DFT results

Bi2NiRuTi2 (I-42d) / HLE17 / theoretical band gap Eg 0.2 eV
TiGeO4 (I-4), fixed SiGeO4 cell / HSE06 / theoretical band gap Eg 6.2 eV
ordered CuS0.5Te0.5 (R3m) / HSE06 / theoretical band gap Eg 0.0 eV
ordered Sn0.5Ge0.5Se (Pmn2_1), uniaxially strained by +1% along [100] / rev-vdW-DF2 / theoretical band gap Eg 0.5 eV